Computed values

orthorhombic BaIrIn₄ (Pmma), crystal structure from r²SCAN, cell edges b, c, a in order of increasing length / LAK / ballistic conductance per unit area across the (001) plane 0.198 ×10¹⁵ S/m² / ballistic conductance per unit area across the (100) plane 0.236 ×10¹⁵ S/m² / ballistic conductance per unit area across the (010) plane 0.311 ×10¹⁵ S/m² / ballistic conductance per unit area across the (110) plane 0.304 ×10¹⁵ S/m² / ballistic conductance per unit area across the (101) plane 0.231 ×10¹⁵ S/m² / ballistic conductance per unit area across the (011) plane 0.300 ×10¹⁵ S/m²
tetragonal Sr₃Hg₂ (P4/mbm), after r2SCAN structural relaxation / r2SCAN meta-GGA (remark: a lower, magnetic state may exist) / ballistic conductance per unit area across the (001) plane 0.349 ×10¹⁵ S/m² / ballistic conductance per unit area across the (100) plane 0.260 ×10¹⁵ S/m² / ballistic conductance per unit area across the (110) plane 0.286 ×10¹⁵ S/m² / ballistic conductance per unit area across the (101) plane 0.356 ×10¹⁵ S/m² / ballistic conductance per unit area across the (111) plane 0.361 ×10¹⁵ S/m²
orthorhombic TiRuSi (Pnma), structure optimized with r2SCAN, axes chosen so that c > a > b / HSE06 hybrid DFT (remark: its Fermi surface is small, so slight doping could change this greatly) / ballistic conductance per unit area across the (001) plane 0.0419 ×10¹⁵ S/m² / ballistic conductance per unit area across the (100) plane 0.0280 ×10¹⁵ S/m² / ballistic conductance per unit area across the (010) plane 0.0363 ×10¹⁵ S/m² / ballistic conductance per unit area across the (110) plane 0.0338 ×10¹⁵ S/m² / ballistic conductance per unit area across the (101) plane 0.0367 ×10¹⁵ S/m² / ballistic conductance per unit area across the (011) plane 0.0398 ×10¹⁵ S/m²
orthorhombic Rh₅Ga₂As (Pbam), r²SCAN meta-GGA geometry, axes labelled b, a, c from longest to shortest / LAK / ballistic conductance per unit area across the (111) plane 0.443 ×10¹⁵ S/m²
Nb3Si (I-4), r2SCAN structure / r2SCAN meta-GGA / ballistic conductance per unit area across the (001) plane 0.175 ×10¹⁵ S/m² / ballistic conductance per unit area across the (100) plane 0.234 ×10¹⁵ S/m² / ballistic conductance per unit area across the (110) plane 0.232 ×10¹⁵ S/m² / ballistic conductance per unit area across the (101) plane 0.193 ×10¹⁵ S/m² / ballistic conductance per unit area across the (111) plane 0.201 ×10¹⁵ S/m²
cubic PtAg₃ (Pm3̄m), after r2SCAN structural relaxation / HSE06 hybrid DFT / ballistic conductance per unit area across the (001) plane 0.692 ×10¹⁵ S/m² / ballistic conductance per unit area across the (110) plane 0.730 ×10¹⁵ S/m² / ballistic conductance per unit area across the (111) plane 0.718 ×10¹⁵ S/m²
TiP-type ZrAs (P6₃/mmc), after r2SCAN structural relaxation / HSE06 hybrid DFT / ballistic conductance per unit area across the (0001) plane 0.214 ×10¹⁵ S/m² / ballistic conductance per unit area across the (101̄0) plane 0.283 ×10¹⁵ S/m² / ballistic conductance per unit area across the (112̄0) plane 0.289 ×10¹⁵ S/m² / ballistic conductance per unit area across the (101̄1) plane 0.280 ×10¹⁵ S/m²
β-TiCu₄, structure optimized with r2SCAN, axes chosen so that c > a > b / DFT (PBEsol) / ballistic conductance per unit area across the (111) plane 0.504 ×10¹⁵ S/m²